Simulation summary

1. lead (111) in contact with zinc tungstate (010) (wolframite type): r2SCAN+rVV10 with HSE06 band edges φBn 0.447 eV
2. dinickel germanide (001) contact to gallium phosphate (10-10): r2SCAN+rVV10 with HSE06 band edges (remark: this method failed a lab check: a barrier's change between two metals on one substrate) φBn 1.11 eV, φBp 5.60 eV
3. Ta5N6 (10-10) contact to Ca3VN3 (100): r2SCAN+rVV10 with HSE06 band edges (remark: this method failed a lab check: a barrier's change between two metals on one substrate) φBn 1.30 eV, φBp 0.611 eV
4. film of erbium monosilicide on germanium (111): r2SCAN with HSE06 band edges (remark: 4f levels left out) φBn 0.490 eV, φBp 0.163 eV